Simulation summary

- monoclinic hafnium dioxide, Te_{O}, charge -1, spin 1/2, on the O site with 3 Hf at a mean 2.08 Å, about C1 symmetry, nucleus: O with 4 Hf at 2.10 to 2.27 Å, 2.1 Å from the atom with the most spin: DFT-HSE06 isotropic ¹⁷O hyperfine coupling a 1.46 MHz, axial ¹⁷O hyperfine coupling b (A∥ = a + 2b) -6.82 MHz, quadrupole coupling eQVzz/h of ¹⁷O -0.52 MHz, field-gradient asymmetry η 0.46, net spin on the atom (in its Voronoi cell) 0.077 electrons, net p spin on the atom (in its PAW sphere) 0.015 electrons
- gas-phase ligand exchange Ni(tmeda)Cl2 + SiH2I2 → Ni(tmeda)ClI + SiH2ClI, tmeda: tetramethylethylenediamine: transition-state theory with Eckart tunneling on PW6B95-D3(BJ)//ωB97X-D3(BJ) (remark: not checked against measurements) log10 of the rate constant in cm³ molecule⁻¹ s⁻¹ (100 °C, high-pressure limit) -20.1, log10 of the rate constant in cm³ molecule⁻¹ s⁻¹ (200 °C, high-pressure limit) -19.4, log10 of the rate constant in cm³ molecule⁻¹ s⁻¹ (300 °C, high-pressure limit) -18.9, log10 of the rate constant in cm³ molecule⁻¹ s⁻¹ (400 °C, high-pressure limit) -18.5
- [V(C2H5NO2)(OH)(H2O)4]²⁺ in aqueous solution, octahedral, triplet, ligand bound by 1 carboxyl O, protonated at amine N; ligand, in any protonation state: glycinate: ωB97M-V/SMD//B3LYP-D4 with no outer waters Wiberg bond order from V to the ligand's carboxyl O 0.44, Wiberg bond order from V to hydroxide 0.90, lowest Wiberg bond order from V to water 0.26, highest Wiberg bond order from V to water 0.32
- amorphous In-Ga-Zn oxide (In:Ga:Zn = 2:3:1), O atom (neighbours Ga at 1.83 Å (which has 3 O), Ga at 1.85 Å (4 O), Ga at 1.87 Å (5 O); 2.45 Å from the defect) at interstitial H (charge -1; as H on metal; nearest metals Ga at 1.6 Å, Ga at 2.3 Å, Ga at 2.5 Å, Ga at 2.7 Å and Ga at 3.0 Å): HSE06 on r²SCAN geometries (remark: such values missed their lab check; a learned potential made the glass; usually not the lowest form at this charge) quadrupole coupling C_Q of ¹⁷O 4.81 MHz, field-gradient asymmetry η 0.51
- CH3O adsorbed on Mo(321) precovered with 5.4 I per nm², 1.11 nm² cell: rev-vdW-DF2 shortest bond from adsorbate O to surface Mo 2.08 Å, C-H bond length within the adsorbate 1.10 Å, C-O bond length within the adsorbate 1.42 Å
- the reaction Hf(CH3)* → Hf* + CH3* on Hf/N-terminated HfN(100): rev-vdW-DF2 (remark: this method puts whole depositions too far uphill) reaction energy (each species adsorbed separately) 0.68 eV
- CH3CH2CH2CH3* dissociation to CH3CH2CH2CH2* and H* on C54-phase TiSi2(131) with mixed Si/Ti termination (indexed with a < b < c): r²SCAN+rVV10//rev-vdW-DF2 (remark: not checked against measurements) reaction energy (each species adsorbed separately) 0.22 eV
- diamond(111), with one H on each top C atom, after replacing 1.1 H per nm² by Cl, 0.88 nm² cell: rev-vdW-DF2//r²SCAN+rVV10 (remark: r2SCAN+rVV10 missed its lab check on level shifts) shift of the vacuum level from the unmodified surface (against the potential deep in the slab) 0.42 eV